First-principles data

Calculations on C trapped at a vacancy of N in TiN (titanium nitride) (space group Fm-3m) with r2SCAN (remark: not checked against measurements) yield a log₁₀(N_vac/N_host) for a trapped C fraction of 0.5 at T = 100 °C of -95.5, a log₁₀(N_vac/N_host) for a trapped C fraction of 0.5 at T = 400 °C of -52.6 and a log₁₀(N_vac/N_host) for a trapped C fraction of 0.5 at T = 800 °C of -32.7.